## gaseous [Pb(NEt2)2]2
PBE0-D3(BJ) results
shortest Pb-N distance (centre to ligand): 2.168 Å
longest Pb-N distance (centre to ligand): 2.399 Å
intrinsic atomic orbital charge on the central Pb: 0.68 e
Bader charge on the central Pb: 1.05 e
distance between the two central atoms: 3.565 Å